{"compound": "Ba3Lu2OsO9", "space_group": "P-3m1", "method": "DFT (r2SCAN)", "Bader volume averaged over Ba sites [Å³]": 22.8, "Bader volume averaged over Lu sites [Å³]": 11.3, "Bader volume averaged over Os sites [Å³]": 9.9, "Bader volume averaged over O sites [Å³]": 13.5}
{"compound": "Ra2LaMoO6", "space_group": "C2/m", "method": "r2SCAN+U", "Bader volume averaged over Ra sites [Å³]": 26.6, "Bader volume averaged over La sites [Å³]": 17.5, "Bader volume averaged over Mo sites [Å³]": 9.3, "Bader volume averaged over O sites [Å³]": 14.2}
{"compound": "Mg2Ir2Al3", "space_group": "C2/m", "method": "DFT (r2SCAN)", "Bader volume averaged over Mg sites [Å³]": 6.3, "Bader volume averaged over Ir sites [Å³]": 38.9, "Bader volume averaged over Al sites [Å³]": 9.5}
{"compound": "La3NiZn", "space_group": "C2/m", "method": "DFT (r2SCAN)", "Bader volume averaged over La sites [Å³]": 26.5, "Bader volume averaged over Ni sites [Å³]": 23.7, "Bader volume averaged over Zn sites [Å³]": 27.0}
{"compound": "Ca12MgAg5", "space_group": "Immm", "method": "DFT (r2SCAN)", "Bader volume averaged over Ca sites [Å³]": 20.9, "Bader volume averaged over Mg sites [Å³]": 78.6, "Bader volume averaged over Ag sites [Å³]": 49.8}
{"compound": "IrCuZn", "space_group": "P3m1", "method": "DFT (r2SCAN)", "Bader volume averaged over Ir sites [Å³]": 16.3, "Bader volume averaged over Cu sites [Å³]": 11.8, "Bader volume averaged over Zn sites [Å³]": 11.5}
{"compound": "Rb3Ce3ThSe8", "space_group": "R-3m", "method": "r2SCAN+rVV10", "Bader volume averaged over Rb sites [Å³]": 29.5, "Bader volume averaged over Ce sites [Å³]": 21.7, "Bader volume averaged over Th sites [Å³]": 22.2, "Bader volume averaged over Se sites [Å³]": 41.0}
{"compound": "Cu6Zn5Si", "space_group": "Cmmm", "method": "DFT (r2SCAN)", "Bader volume averaged over Cu sites [Å³]": 12.4, "Bader volume averaged over Zn sites [Å³]": 12.1, "Bader volume averaged over Si sites [Å³]": 13.9}